ordered Cd0.75Hg0.25S0.75Se0.25 (Cm, monoclinic) by hybrid DFT (HSE06) => formation energy -0.65 eV per atom
Ba3MnSb2O9 (P-3m1, trigonal), Mo(Sb) defect, on 1 of 4 sublattice sites by PBEsol+DMFT => largest lasting moment of a d shell in the paramagnet 4.773 μB, largest instantaneous moment of a d shell 4.797 μB
antiperovskite Sc3InN (Pm-3m), W substituting for In, 1 in 8 by hybrid DFT (HSE06) (remark: doubtful: it includes the strain energy of another functional's geometry) => substitution energy 2.49 eV
ScBr2I (C2/m, monoclinic) by optPBE-vdW => hole mass (harmonic mean over directions) 0.809 m_e